DFT results

r2SCAN+rVV10 run on Li2CuSb (F-43m) finished: calculated bandgap energy = 0.74 eV